{"compound": "WPt6Cu", "space_group": "P4/mmm, tetragonal", "system": "gallium substitutional on platinum (GaPt) (next to 4 Cu and 8 Pt), 1 of 24 replaced", "method": "hybrid DFT (HSE06)", "mean density of states in a window of roughly ±0.4 eV centred on EF [states/eV per atom]": 0.359}
{"compound": "Rh4SiP", "space_group": "R-3m, rhombohedral", "method": "hybrid DFT (HSE06)", "mean density of states in a window of roughly ±0.4 eV centred on EF [states/eV per atom]": 0.358}
{"compound": "CaZn", "space_group": "Cmcm, orthorhombic", "system": "neutral hydrogen in an interstitial position (H_{i}), 24 atoms/cell", "method": "DFT-LDA", "mean density of states in a window of roughly ±0.4 eV centred on EF [states/eV per atom]": 0.741}
{"compound": "Pd5SnSe", "space_group": "P4/mmm, tetragonal", "system": "lead substitutional on tin (PbSn), 1 of 4 replaced", "method": "DFT (r2SCAN)", "mean density of states in a window of roughly ±0.4 eV centred on EF [states/eV per atom]": 0.543}
{"compound": "body-centered cubic V", "system": "substitutional tungsten (W_{V}), 1 of 32 replaced", "method": "DFT (PBEsol)", "mean density of states in a window of roughly ±0.4 eV centred on EF [states/eV per atom]": 1.554}
{"compound": "Ca2Ta2NiPd11", "space_group": "I4/mmm, tetragonal", "method": "DFT (PBEsol)", "mean density of states in a window of roughly ±0.4 eV centred on EF [states/eV per atom]": 0.637, "energy relative to the composition-weighted average of CaTaPd6 and CaTaNi6 in their P4/mmm forms [meV per atom]": 35.84}
{"compound": "Rb2NbI6", "space_group": "Fm-3m, cubic", "method": "vdW-DF3-opt1", "mean density of states in a window of roughly ±0.4 eV centred on EF [states/eV per atom]": 0.703}
{"compound": "La2Rh3Zn", "space_group": "R-3m", "method": "hybrid DFT (HSE06)", "mean density of states in a window of roughly ±0.4 eV centred on EF [states/eV per atom]": 0.346}
{"compound": "Mo2GaC MAX phase", "method": "MS0", "mean density of states in a window of roughly ±0.4 eV centred on EF [states/eV per atom]": 0.553}
{"compound": "RuAgSn4", "space_group": "Fmmm", "system": "Bi substituting for Sn, 1 in 16", "method": "DFT (PBEsol)", "mean density of states in a window of roughly ±0.4 eV centred on EF [states/eV per atom]": 0.361}
{"compound": "hexagonal close-packed Li", "method": "HSE03", "mean density of states in a window of roughly ±0.4 eV centred on EF [states/eV per atom]": 0.436}
{"compound": "Mn4NiPd19Ga4", "space_group": "I4/mmm, tetragonal", "method": "DFT (PBEsol)", "mean density of states in a window of roughly ±0.4 eV centred on EF [states/eV per atom]": 0.840, "DOS spin polarization near EF [%]": 2.50, "maximum local spin moment [μ_B]": 3.796}
{"compound": "4H(b)-TaSe2", "system": "sodium substitutional on tantalum (NaTa) (site 2 of 2), 6.25% Na substitution", "method": "vdW-DF3-opt1", "remark": "doubtful: the cells may differ in a second way, such as a distortion that only some of them made, so their differences needn't come from the stated change", "mean density of states in a window of roughly ±0.4 eV centred on EF [states/eV per atom]": 0.521}
{"compound": "WAl12", "space_group": "Im-3", "method": "BEEF-vdW", "remark": "doubtful", "mean density of states in a window of roughly ±0.4 eV centred on EF [states/eV per atom]": 0.325}
{"compound": "Zr5Ge3", "space_group": "P63/mcm, hexagonal", "method": "SG4", "mean density of states in a window of roughly ±0.4 eV centred on EF [states/eV per atom]": 0.553}
{"compound": "A15 V3Au", "method": "DFT-LDA", "mean density of states in a window of roughly ±0.4 eV centred on EF [states/eV per atom]": 1.375}
{"compound": "MAX-phase V2GaC", "system": "silicon substitutional on gallium (Si_{Ga}), 1 of 8 replaced", "method": "DFT-LDA", "mean density of states in a window of roughly ±0.4 eV centred on EF [states/eV per atom]": 0.588}
{"compound": "HfPtAl", "space_group": "P-62c, hexagonal", "system": "neutral platinum vacancy (VPt) (10-fold site), 36 atoms/cell", "method": "HSEsol", "mean density of states in a window of roughly ±0.4 eV centred on EF [states/eV per atom]": 0.321}
{"compound": "La2BiO2", "space_group": "I4/mmm", "method": "HSE12s", "mean density of states in a window of roughly ±0.4 eV centred on EF [states/eV per atom]": 0.147}
{"compound": "Zr2Al2Si2C5", "space_group": "R-3m, rhombohedral", "system": "gallium substitutional on aluminum (GaAl), 25% Ga substitution", "method": "AM05", "mean density of states in a window of roughly ±0.4 eV centred on EF [states/eV per atom]": 0.135}
{"compound": "Cu2CdSiTe4", "space_group": "Aem2", "method": "DFT-LDA", "mean density of states in a window of roughly ±0.4 eV centred on EF [states/eV per atom]": 0.267}
{"compound": "normal spinel NiAl2O4", "system": "molybdenum substitutional on nickel (MoNi), 1 of 4 replaced", "method": "rev-vdW-DF2", "mean density of states in a window of roughly ±0.4 eV centred on EF [states/eV per atom]": 0.507, "DOS spin polarization near EF [%]": -61.59, "net magnetic moment of the simulation cell (spin only) [μ_B]": 4.319, "maximum local spin moment [μ_B]": 1.286}
{"compound": "Sc4Pt2PdCu", "space_group": "R-3m, rhombohedral", "system": "neutral palladium vacancy (VPd), 32 atoms/cell", "method": "DFT (r2SCAN)", "mean density of states in a window of roughly ±0.4 eV centred on EF [states/eV per atom]": 0.629}
{"compound": "SnZr2STe4Se", "space_group": "Cm, monoclinic", "method": "AM05", "mean density of states in a window of roughly ±0.4 eV centred on EF [states/eV per atom]": 0.458}